First-principles data

We ran DFT-r2SCAN on Fe2IrGe (F-43m) and found that its root-mean-square Fermi velocity is 5.27 10⁵ m/s and its excess of the majority spin's squared plasma frequency over the minority's is 22.8 eV². When I3 Sc1 (R-3) is calculated with derived from a calculation of effective masses (r2SCAN on HSE06+D3's structure, without spin-orbit coupling), the ratio of the heavier carrier's mean mass to the lighter one's in r2SCAN is 2.41.